Computed values

rMS-RPBEl gives Bi_{Sn} in Sn1 Ti2 in P6₃/mmc (substituted fraction x = 1/12) (remark: doubtful: it includes the strain energy of another functional's geometry) a substitution energy of 0.90 eV.
BLYP gives P_{Se} in ordered GeSe₀.₂₅Te₀.₇₅ in Cm (substituted fraction x = 1/4) (remark: doubtful: it includes the strain energy of another functional's geometry) a substitution energy of 1.52 eV.